low-density a-InGaZnO4 (ρ = 5.24 g/cm³), O atom (neighbours Zn at 1.93 Å (which has 3 O), In at 2.11 Å (5 O), In at 2.14 Å (5 O); 3.42 Å from the defect) at an O vacancy (charge +2; the missing O was bonded to 2 Ga and 1 Zn; nearest metals Ga at 2.2 Å, Zn at 2.3 Å, Ga at 2.6 Å, Zn at 3.0 Å and Ga at 3.3 Å) by LAK ΔSCF on r²SCAN geometries (remark: not checked against measurements; a learned potential made the glass; the structure isn't a minimum in HSE06; includes a lasting rearrangement of the glass; without the cell's charged background, about 0.2 eV higher per unit of positive charge) => core-level O 1s binding-energy shift (relative to its element's mean in the defect-free film) -1.02 eV